DFT results

MoReSn2S8 (P1), Sb substituting for Sn (site 1 of 2), 1 in 6 by PET-MAD-S 1.6 (machine-learned potential) (remark: doubtful: it includes the strain energy of another functional's geometry) → energy of substitution 0.5 eV
Ga₂InPAs₂ (P3m1), Si-on-P substitution (SiP) (site 2 of 2), 1 in 8 by PBEsol → energy of substitution 1.2 eV